copper hydroxyfluoride (Cu(OH)F) (P2$_1$) was studied in DFT (PBEsol), where its energy width of the frontier d-orbital band equals 2.15 eV, its magnitude of the largest tight-binding hopping matrix element of the frontier d bands equals 0.243 eV, its effective lattice dimensionality set by the strong intersite hopping amplitudes equals 3 and its energy spread of the frontier d-orbital levels equals 0.60 eV.
Cu$_2$BeO$_3$ (I$\bar{4}$m2) was studied in DFT (PBEsol), where its energy width of the frontier d-orbital band equals 1.47 eV, its magnitude of the largest tight-binding hopping matrix element of the frontier d bands equals 0.156 eV, its effective lattice dimensionality set by the strong intersite hopping amplitudes equals 2 and its energy spread of the frontier d-orbital levels equals 0.00 eV.
CuBrCl (P2$_1$) was studied in DFT (PBEsol), where its energy width of the frontier d-orbital band equals 1.30 eV, its magnitude of the largest tight-binding hopping matrix element of the frontier d bands equals 0.095 eV, its effective lattice dimensionality set by the strong intersite hopping amplitudes equals 3 and its energy spread of the frontier d-orbital levels equals 0.52 eV.
Within r2SCAN meta-GGA, CuZnO$_2$ (P$\bar{4}$m2) (bands: r2scan) is found to have an energy width of the frontier d-orbital band of 1.60 eV, a magnitude of the largest tight-binding hopping matrix element of the frontier d bands of 0.167 eV, an effective lattice dimensionality set by the strong intersite hopping amplitudes of 2 and an energy spread of the frontier d-orbital levels of 0.00 eV.
K$_2$NbI$_4$F$_2$ (I4/mmm) (bands: r2scan) was studied in r2SCAN meta-GGA, where its energy width of the frontier d-orbital band equals 0.50 eV, its magnitude of the largest tight-binding hopping matrix element of the frontier d bands equals 0.061 eV, its effective lattice dimensionality set by the strong intersite hopping amplitudes equals 2 and its energy spread of the frontier d-orbital levels equals 0.00 eV.
rubidium tetrachlorocuprate (Rb$_2$CuCl$_4$) (Cmce) was studied in DFT (PBEsol), where its energy width of the frontier d-orbital band equals 0.59 eV, its magnitude of the largest tight-binding hopping matrix element of the frontier d bands equals 0.070 eV, its effective lattice dimensionality set by the strong intersite hopping amplitudes equals 1 and its energy spread of the frontier d-orbital levels equals 0.00 eV.
Within r2SCAN meta-GGA, CuMgF$_4$ (P2$_1$/c) (bands: r2scan) is found to have an energy width of the frontier d-orbital band of 0.38 eV, a magnitude of the largest tight-binding hopping matrix element of the frontier d bands of 0.032 eV, an effective lattice dimensionality set by the strong intersite hopping amplitudes of 3 and an energy spread of the frontier d-orbital levels of 0.00 eV.
SnV$_2$O$_5$ (Pmmn) was studied in DFT (PBEsol), where its energy width of the frontier d-orbital band equals 1.17 eV, its magnitude of the largest tight-binding hopping matrix element of the frontier d bands equals 0.147 eV, its effective lattice dimensionality set by the strong intersite hopping amplitudes equals 2 and its energy spread of the frontier d-orbital levels equals 0.00 eV.
KVOF$_3$ (Amm2) was studied in DFT (PBEsol), where its energy width of the frontier d-orbital band equals 1.34 eV, its magnitude of the largest tight-binding hopping matrix element of the frontier d bands equals 0.173 eV, its effective lattice dimensionality set by the strong intersite hopping amplitudes equals 2 and its energy spread of the frontier d-orbital levels equals 0.00 eV.
Within DFT (PBEsol), Cu(OH)Cl (P21/c) is found to have an energy width of the frontier d-orbital band of 1.36 eV, a magnitude of the largest tight-binding hopping matrix element of the frontier d bands of 0.191 eV, an effective lattice dimensionality set by the strong intersite hopping amplitudes of 2 and an energy spread of the frontier d-orbital levels of 0.49 eV.
Cu$_2$ZnO$_3$ (I$\bar{4}$m2) was studied in DFT (PBEsol), where its energy width of the frontier d-orbital band equals 1.59 eV, its magnitude of the largest tight-binding hopping matrix element of the frontier d bands equals 0.162 eV, its effective lattice dimensionality set by the strong intersite hopping amplitudes equals 2 and its energy spread of the frontier d-orbital levels equals 0.00 eV.